Simulation summary

Formula & Symmetry & System & Method & Remark & Result \\
\hline
Sr4Po3S & Pm-3m, no. 221 & - & PBEsol & - & volume 35.9 Å³/atom \\
MoNiAs & P-62m & (10-10) surface, 20.6 Å film & HSE06 & doubtful: it includes the strain energy of another functional's geometry & surface energy 1.93 J/m2 \\
Nb3Se2 & Fmmm & - & PBEsol+DMFT & - & calculated band gap 0.00 eV \\
BaZnS2 & P4_2/m, no. 84 & - & optB88-vdW & - & volume 31.7 Å³/atom \\
Ni3V2O8 & Cmce & N substituting for O (site 2 of 3), 1 in 16 & r2SCAN+rVV10 & - & substitution energy 4.29 eV \\
Y2PdGa7 & P-4m2, no. 115 & neutral gallium vacancy (V(Ga)) (site 5 of 5), 30-atom cell, from the pure elements & PBEsol & doubtful: a label or description may not fit the structure that was computed & formation energy -0.12 eV \\
MgIrGe(100) & P4/nmm, no. 129 & 10.2 Å film & HSE12 & - & density of states within about 0.2 eV of the Fermi level 0.231 states/eV per atom \\
BiSb3Ge2O10 & P1 & - & r2SCAN & - & mean distance from Sb to its 6 nearest neighbours 2.395 Å \\
ZrTa4C5(110) & I4/mmm, no. 139 & 9.0 Å film & r2SCAN & - & mean distance to the nearest neighbour 2.147 Å; distance between the film's outermost nuclei 6.929 Å; shortest distance between two atoms 2.032 Å \\
Ba2LaTaO6 & R-3, no. 148 & chromium substituting for tantalum (Cr(Ta)), 1 in 4 & HSE06 & - & calculated gap between filled and empty levels 1.991 eV; net spin moment of the cell 1 μB; largest spin moment on one atom 1.008 μB \\
Y5PtSe4(100) & I4/mmm, no. 139 & 8.0 Å film & r2SCAN+D3(BJ) & - & work function 3.11 eV \\
alpha-Ta2C & P-3m1 & Cl substituting for C, 25% Cl & LDA & - & density of states within about 0.4 eV of the Fermi level 0.475 states/eV per atom \\
zircon lutetium orthovanadate & - & germanium substituting for vanadium (Ge(V)), 1 in 6 & r2SCAN+D3(BJ) & - & substitution energy 5.39 eV \\
Hf2ZnIn & P4/mmm & (110) surface, 4.3 Å film & HISS & - & calculated band gap 0.00 eV \\
cubic Laves phase PuIr2 & - & calcium substituting for plutonium (Ca(Pu)), 1 in 8 & PBEsol & - & lattice constant a 7.480 Å; mean distance from the doped site to its 16 nearest neighbours 3.159 Å; change in volume per atom 0.085 % \\
Pd3Al & P4/mbm, no. 127 & - & r2SCAN & - & density of states within about 0.4 eV of the Fermi level 0.540 states/eV per atom \\